1. CuInS5Zn3 [C2221, #20]: DD-r2SCANH with spin-orbit coupling calculated energy band gap 2.45 eV
2. SiC2N6H12F6 [C2/m, #12]: r2SCAN+D4 magnetic moment per atom 0.00 μB/atom
3. GaSbTe [Pnma, #62]: r2SCAN+rVV10 theoretical density 5.86 g cm⁻³, signed distance to the hull of all other phases (positive above) 15 meV per atom, crystal binding energy relative to isolated atoms 3.04 eV atom⁻¹
4. BaI4Li2 [Cccm, #66]: r²SCAN theoretical density 4.11 g cm⁻³, signed distance to the hull of all other phases (positive above) 20 meV per atom, crystal binding energy relative to isolated atoms 3.13 eV atom⁻¹
5. Cu2SiTe4Zn [I-42m, #121]: AMSET without the carriers' screening of phonons (r2SCAN's bands fitted to HSE06's, with spin-orbit coupling) AMSET thermopower at n = 10¹⁹ cm⁻³ and T = 900 K -328 μV/K, inverse electron lifetime due to polar phonons in the impurity-free crystal at 900 K 39.6 per ps
6. ordered Ge0.125Si0.875 [P-43m, #215]: HSE06, with r2SCAN's spin-orbit correction calculated photodiode band gap 0.93 eV
7. MnCoAs [Pnma], (100) surface: r²SCAN surface formation energy 1.14 J/m²
8. B1 CaS: Boltzmann equation in r2SCAN fractional contribution of intermode tunnelling to κph at T = 300 K from the phonon Boltzmann equation in r2SCAN 0.35 %, κL anisotropy (max/min) at 300 K from the r²SCAN phonon BTE 1.00, r2SCAN BTE phonon thermal conductivity κph in the direction of poorest heat conduction at 300 K 27.07 W/mK, average relative linewidth ⟨Γ/ω⟩ at 300 K from the r2SCAN phonon Boltzmann equation 0.64 %, average lattice thermal conductivity at 300 K from the Boltzmann transport equation with r2SCAN 27.07 W/mK, mean phonon thermal conductivity κph at 300 K and 20 nm grain size calculated with the r2SCAN functional 8.9 W/mK
9. Au5GaZn [Cmcm, #63]: G0W0@r2SCAN hot-electron lifetime at 2 eV (G0W0) 16.2 fs, inelastic mean free path (IMFP) of 2 eV electrons from G₀W₀ 12.4 nm, inelastic mean free path (IMFP) of 5 eV electrons from G₀W₀ 2.9 nm, G0W0 hole lifetime at 2 eV 16.2 fs, hot-hole inelastic mean free path λh at 2 eV from one-shot GW 9.7 nm
10. C3Nb2Ta2 [C2/m, #12]: Eliashberg theory (on r2SCAN's linear response, with PBEsol's spin-orbit correction) Sommerfeld coefficient γ (r2SCAN, SOC-corrected where applicable) 8.37 mJ/(mol K²), r2SCAN superconducting critical temperature from the anisotropic Eliashberg equations with any spin–orbit coupling (SOC) correction applied 0.9 K, electron-phonon coupling parameter λel-ph 0.43, superconducting transition temperature from isotropic Eliashberg theory 0.8 K, r2SCAN London penetration depth λL in the clean limit, including any SOC correction 56 nm, ξ0 (clean limit, r2SCAN + any SOC correction) 625 nm
11. ZnO [P63mc], temperature: 300, grain: 20: Boltzmann equation in PET-MAD, on a structure that the potential relaxed and DFT didn't average lattice thermal conductivity at 300 K for a grain size of 20 nm (BTE, machine-learning potential) 11.52 W/mK
12. AsCuGeHf [P4/nmm, #129], gap: HSE06, wavelength: 365, period: 100, width: 30, height: 150: an index that was given by hand (remark: with an index that was given by hand) wire-grid polarizer extinction ratio at 365 nm 33.0 dB, WGP transmission T (λ = 365 nm) 66 %, n_film(365 nm) 2.69, k_film(365 nm) 2.87
13. BaIrGa3 [Imma]: r²SCAN magnetic moment per atom 0.00 μB/atom
14. C11b CuZr2: r²SCAN r2SCAN London penetration depth λL in the clean limit, including any SOC correction 63 nm, ξ0 (clean limit, r2SCAN + any SOC correction) 727 nm, r2SCAN λ⟨ω²⟩ with spin-orbit correction where applied 93 meV², electron-phonon-coupling-weighted log-average phonon energy 9.7 meV
15. wurtzite MgSe [P63mc, #186]: r2SCAN's bands fitted to HSE06's (with spin-orbit coupling) HSE06+SOC band gap of the bands used 3.58 eV
16. alpha-AlCaF5 [C2/c, #15]: HSE06 calculated direct gap Eg^dir 9.63 eV
17. Pd3C [R-3c], (11-23) surface: r²SCAN surface formation energy 1.46 J/m²
18. Mg4S6Si [Cc, #9]: r²SCAN BTE-calculated LTC along the a axis at 300 K using r2SCAN 1.38 W/mK, κL along b at 300 K (r2SCAN, phonon BTE) 1.14 W/mK, κL along c at 300 K (r2SCAN-BTE) 1.23 W/mK, phonon mean-free-path at a normalised accumulated thermal conductivity of 0.5 at 300 K (Peierls–Boltzmann equation, r²SCAN) 8.5 nm, r2SCAN-BTE orientationally averaged lattice thermal conductivity at 300 K in the isotopically pure limit 1.25 W/mK, 4ph scattering rate Γ_4ph normalised by the total rate for heat-carrying modes at 300 K (BTE with r2SCAN force constants) 34.0 %
19. Ag3O [P-31m, #162], wavelength: 633, thickness: 10: PBEsol lowest plasma energy Ep over electric-field directions 2.22 eV, median-to-maximum ratio of the plasma frequencies along the three principal axes 0.77, R(633 nm) 42 %, negative of the ratio of the real to the imaginary part of the permittivity at 633 nm 0.00, CIE L* 73, color coordinate a* -5
20. NbAl2 [Pnma]: r²SCAN theoretical density 5.03 g cm⁻³, signed distance to the hull of all other phases (positive above) 33 meV per atom, crystal binding energy relative to isolated atoms 4.96 eV atom⁻¹, N(EF) 0.41 per eV per atom
21. InNi2Sc4Si4 [C2/m, #12]: isotropic Eliashberg theory in r2SCAN superconducting critical temperature Tc (isotropic Migdal–Eliashberg, r2SCAN) 0.0 K
22. BaCu2O10PtSr2Y2 [Cm, #8]: r2SCAN+U (remark: without scattering by spins) lattice thermal conductivity along the a axis at 300 K from the Boltzmann transport equation with r2SCAN+U 1.96 W/mK, b-axis lattice thermal conductivity κl at T = 300 K from Boltzmann transport theory at the r²SCAN+U level 2.58 W/mK, lattice thermal conductivity along the c axis at 300 K (BTE, r2SCAN+U) 2.39 W/mK, largest principal value of the r2SCAN+U BTE lattice thermal conductivity tensor at 300 K 2.58 W/mK, average κL at 300 K without isotope scattering (r2SCAN+U, phonon BTE) 2.26 W/mK
23. Cd3I2 [C2/m, #12]: HSE06 calculated energy band gap 0.92 eV
24. Ge2Y3 [P4/mbm, #127]: optB86b-vdW signed distance to the hull of all other phases (positive above) 59 meV per atom, N(EF) 0.91 per eV per atom